Simulation summary

HfSnSiGeO8 (space group Cm) / DFT-LDA (remark: doubtful: it includes the strain energy of another functional's geometry) / enthalpy of mixing ΔH_mix from the Cm end members HfSnGe2O8 and HfSnSi2O8: 4.313 meV per atom